At the HSE level, a substitutional Ni impurity at the Ti site in anatase (TiO2) (lowest-energy configuration for each charge state) (remark: not checked against measurements) shows a V_rel (q = -1, E_F = VBM) of -1.8 Å^3 and a relaxation volume of the defect with charge -1, electron chemical potential at the CBM of -1.6 Å^3.
According to r²SCAN, interstitial H in MnP-type NiSi (Pnma) (in the lowest form on its migration path) (remark: not checked against measurements) has a relaxation volume of 3.1 Å^3.